DFT results

Calculations on Ir₄Mg₈Sr (I4/mmm) with DFT-r2SCAN yield an ωp of 3.64 eV, a vF,rms of 4.22 ×10⁵ m/s, an electrical resistivity times electron MFP of 17.9 ×10⁻¹⁶ Ω m², a minimum unscreened plasma frequency of 3.34 eV, a maximum plasma frequency of 3.79 eV and a ρλ product along the best axis of 17.4 ×10⁻¹⁶ Ω m². Calculations on Ni2Ir (C2/m) with DFT-r2SCAN yield an ωp of 4.92 eV, a vF,rms of 3.15 ×10⁵ m/s, an electrical resistivity times electron MFP of 7.50 ×10⁻¹⁶ Ω m², a minimum unscreened plasma frequency of 3.98 eV, a maximum plasma frequency of 5.83 eV and a ρλ product along the best axis of 5.52 ×10⁻¹⁶ Ω m². Calculations on Au₂Ga₃Mg₃Pd (P6̄2m) with DFT-r2SCAN yield an ωp of 5.70 eV, a vF,rms of 7.93 ×10⁵ m/s, an electrical resistivity times electron MFP of 13.5 ×10⁻¹⁶ Ω m², a minimum unscreened plasma frequency of 5.53 eV, a maximum plasma frequency of 5.78 eV and a ρλ product along the best axis of 13.0 ×10⁻¹⁶ Ω m². Calculations on Ge₅Nd₂Ru₃ (Ibam) with DFT-r2SCAN yield an ωp of 1.41 eV, a vF,rms of 3.31 ×10⁵ m/s, an electrical resistivity times electron MFP of 88.7 ×10⁻¹⁶ Ω m², a minimum unscreened plasma frequency of 0.91 eV, a maximum plasma frequency of 1.85 eV and a ρλ product along the best axis of 58.5 ×10⁻¹⁶ Ω m². Calculations on Y4NiB14 (P4/mnc) with DFT-r2SCAN yield an ωp of 2.30 eV, a vF,rms of 4.01 ×10⁵ m/s, an electrical resistivity times electron MFP of 40.1 ×10⁻¹⁶ Ω m², a minimum unscreened plasma frequency of 2.09 eV, a maximum plasma frequency of 2.66 eV and a ρλ product along the best axis of 30.3 ×10⁻¹⁶ Ω m². With DFT-r2SCAN, we obtain for Cu₄Ti₂Zn₃ (P3̄m1) an ωp of 3.34 eV, a vF,rms of 3.82 ×10⁵ m/s, an electrical resistivity times electron MFP of 17.6 ×10⁻¹⁶ Ω m², a minimum unscreened plasma frequency of 3.30 eV, a maximum plasma frequency of 3.36 eV and a ρλ product along the best axis of 17.2 ×10⁻¹⁶ Ω m². Calculations on Ba2YS3 (C2/m) with r²SCAN+rVV10 yield an ωp of 3.33 eV, a vF,rms of 6.36 ×10⁵ m/s, an electrical resistivity times electron MFP of 28.9 ×10⁻¹⁶ Ω m², a minimum unscreened plasma frequency of 3.23 eV, a maximum plasma frequency of 3.39 eV and a ρλ product along the best axis of 28.1 ×10⁻¹⁶ Ω m². With DFT-r2SCAN, we obtain for HfFeSb (P-62m) an ωp of 1.71 eV, a vF,rms of 2.21 ×10⁵ m/s, an electrical resistivity times electron MFP of 39.6 ×10⁻¹⁶ Ω m², a minimum unscreened plasma frequency of 1.26 eV, a maximum plasma frequency of 2.38 eV and a ρλ product along the best axis of 22.1 ×10⁻¹⁶ Ω m². Calculations on CaNi₂Si (Pmmn) with DFT-r2SCAN yield an ωp of 4.31 eV, a vF,rms of 6.02 ×10⁵ m/s, an electrical resistivity times electron MFP of 16.6 ×10⁻¹⁶ Ω m², a minimum unscreened plasma frequency of 1.28 eV, a maximum plasma frequency of 5.32 eV and a ρλ product along the best axis of 10.5 ×10⁻¹⁶ Ω m². With DFT-r2SCAN, we obtain for Ag4Au3Ga (Immm) an ωp of 7.62 eV, a vF,rms of 11.7 ×10⁵ m/s, an electrical resistivity times electron MFP of 10.1 ×10⁻¹⁶ Ω m², a minimum unscreened plasma frequency of 7.12 eV, a maximum plasma frequency of 8.09 eV and a ρλ product along the best axis of 9.03 ×10⁻¹⁶ Ω m². Calculations on CrFe₃ (Cmmm) with DFT-r2SCAN yield an ωp of 5.16 eV, a vF,rms of 4.35 ×10⁵ m/s, an electrical resistivity times electron MFP of 9.32 ×10⁻¹⁶ Ω m², a minimum unscreened plasma frequency of 4.29 eV, a maximum plasma frequency of 5.58 eV and a ρλ product along the best axis of 7.36 ×10⁻¹⁶ Ω m². Calculations on V2RhGa (I4/mmm) with DFT-r2SCAN yield an ωp of 3.03 eV, a vF,rms of 3.59 ×10⁵ m/s, an electrical resistivity times electron MFP of 20.4 ×10⁻¹⁶ Ω m², a minimum unscreened plasma frequency of 1.49 eV, a maximum plasma frequency of 3.55 eV and a ρλ product along the best axis of 14.8 ×10⁻¹⁶ Ω m².